Computed values

rhombohedral InGaAsSb (R3m, rhombohedral) by r2SCAN → electronic DOS in a window of about ±0.4 eV centered on the Fermi energy 0.073 states/eV per atom
RuPtAl2 (Fm-3m), Ga substituting for Al, 6.25% Ga by LAK (remark: doubtful) → electronic DOS in a window of about ±0.4 eV centered on the Fermi energy 0.300 states/eV per atom